| Crystal | Symmetry | Case | Method | Result |
|---|---|---|---|---|
| As2Te2Se | #14 | - | r²SCAN+rVV10 | energy above the convex hull of competing phases 30 meV per atom |
| WNiB2 | Pnma | (101) surface, no spin | DFT-r2SCAN | surface energy γ 2.9 J/m2 |